Calculated properties

[DFT-HSE06] HfTiO4 in I-4m2, +2% biaxial strain in the (001) plane: calculated smallest direct gap = 3.983 eV
[DFT-HSE06] LiCu2SbI6 in P4/m: calculated smallest direct gap = 0.426 eV
[rSCAN] t-ZrO2, +1.6% uniaxial strain along [100]: calculated smallest direct gap = 4.675 eV; vs observed: ZrO2 (tetragonal, P42/nmc): smallest direct gap = 5.87 eV (film, nanostructure, 5 nm layers in Al2O3 nanolaminate, Al2O3 absorption subtracted, optical transmission and reflection)
[PBEsol+D3(BJ)] Ga4Se3S in P3m1: calculated smallest direct gap = 0.899 eV
[HSE06@PBE] NaInTe2 in I4/mcm: calculated smallest direct gap = 1.420 eV
[DFT-PBEsol] wurtzite GaAs in P63mc: calculated smallest direct gap = 0.429 eV; vs observed: GaAs (F-43m): band gap = 1.4 eV (300 K)
[DFT-PBEsol] SnGeSi2O8 in Cmm2, +1.6% biaxial strain in the (100) plane, other dimensions held: calculated smallest direct gap = 1.993 eV
[PW91] HfSnO4 in Cmmm: calculated smallest direct gap = 2.351 eV
[GFN1-xTB (tight binding)] AlB7N8 in Imm2, at 3 GPa: calculated smallest direct gap = 1.055 eV
[HSEsol] TiTe2, nanosheet: calculated smallest direct gap = 0.960 eV
[HSEsol] CdZnTe2 in P3m1: calculated smallest direct gap = 1.528 eV
[GW (G0W0@PBEsol)] SrZrO2Te in P4/mmm: calculated smallest direct gap = 2.591 eV
[HSE06@PBE] Rb4ZnHgCl8 in Pm: calculated smallest direct gap = 4.437 eV
[GW (G0W0@PBE)] GaB3N3As in Cm, at 4 GPa (remark: doubtful: the step to a band edge, which was taken from another method's bands, may not hold here): calculated smallest direct gap = 1.243 eV
[HSE06+D3(BJ)] Cu2O in Pn-3m, +1.5% uniaxial strain along [111]: calculated smallest direct gap = 2.076 eV; vs observed: unstrained Cu2O (cuprite, Pn-3m): band gap = 2.1 eV
[HSE06@PBE] SnSiO4 in I-4m2: calculated smallest direct gap = 4.555 eV